Simulation summary

At the BEEF-vdW level, a neutral vacant Mg site (site 1 of 3) in Mg$_{3}$Cd$_{2}$Zn$_{2}$O$_{7}$ (magnesium cadmium zinc oxide) (Cm, No. 8) (42-atom simulation cell, with respect to the elemental phases) (remark: doubtful: it includes the strain energy of another functional's geometry) shows an E$_{f}$ of 8.3 eV.

At the DFT (r2SCAN) level, a neutral vacant Se site (site 1 of 2) in Y$_{4}$ZnSe$_{3}$ (yttrium zinc selenide) (I4/mmm, No. 139) (32 atoms per supercell) shows an average nearest-neighbor outward relaxation at the defect site of -0.012 Å and a maximum host-atom displacement Δr$_{max}$ of 0.082 Å.

According to DFT (r2SCAN), a neutral vacant Ru site in Zr-Ru-Sn compound ZrRu$_{2}$Sn (P4/mmm, No. 123) (32 atoms per supercell) has a computed E$_{LUMO}$ − E$_{HOMO}$ of 0.000 eV.

According to BEEF-vdW, the Ta-W compound Ta$_{2}$W$_{5}$ (C2/m, No. 12) has a density of states within about 0.4 eV of the Fermi energy of 0.435 states/eV per atom.

At the DFT (PBEsol) level, a (001) slab of CrPdAs (chromium palladium arsenide) (Pnma, No. 62) (film thickness 7.5 Å) shows a total magnetic moment per atom of 1.0 μ_B/atom.

According to DFT (r2SCAN), a neutral vacant Se site (site 2 of 3) in Pb$_{4}$Sn$_{2}$S$_{3}$Se$_{3}$ (Pmm2, No. 25) (24-atom simulation cell, with respect to the elemental phases) has an E$_{f}$ of 2.3 eV.

According to DFT (PBEsol), the (100) surface of Pt4Ni3Ga (I4/mmm) (5.8 Å film) has a total magnetic moment per atom of 0.3 μ_B/atom.

At the hybrid DFT (HSE06) level, a Pb dopant on an Ag site (13-fold site) in Ag-Cu compound Ag$_{2}$Cu (P4/nmm, No. 129) (1 out of 16) shows a substitution energy of 0.2 eV.

At the DFT (PBEsol) level, a Ca dopant on a Sr site in Sr$_{3}$Ni$_{4}$Sb$_{4}$ (strontium nickel antimonide) (I$\bar{4}$2m, No. 121) (1 out of 9) shows a substitution energy of 0.0 eV.

At the r2SCAN+rVV10 level, Ca$_{3}$IrAl$_{3}$Si$_{2}$ (calcium iridium aluminum silicide) (P$\bar{6}$2m, No. 189) shows a volume of 20 Å³/atom.

At the r2SCAN+D3(BJ)-ATM level, an As dopant on a Bi site in BiBO$_{3}$ (P2$_{1}$/c, No. 14) (1 out of 8) (remark: doubtful: the cell isn't fully relaxed) shows a substitution energy of 1.0 eV.

At the DFT (r2SCAN) level, Co6GaAl5 (Cmmm) shows a ΔH$_{f}$ of -0.5 eV atom⁻¹.

At the MGGAC level, SrFeRuO6 (P312) (remark: doubtful) shows a reciprocal of the direction-averaged inverse hole effective mass of 5.622 m₀.

At the EV93 level, the (10-10) surface of MgCd3Zn2S6 (P31m) (17.9 Å film) shows a CBM depth below vacuum of 3.3 eV.

According to DFT (PBEsol), a neutral Au vacancy (next to 4 Mg and 5 Sc) in MgSc3Au2 (Pmc21) (24-atom cell) has a density of states within about 0.4 eV of the Fermi energy of 0.805 states/eV per atom.

At the HISS level, a neutral vacant Ba site in Ba-Pt-Cu-Ga compound BaPt$_{2}$CuGa$_{4}$ (R$\bar{3}$m, No. 166) (32 atoms per supercell) shows a density of states within about 0.4 eV of the Fermi energy of 0.291 states/eV per atom.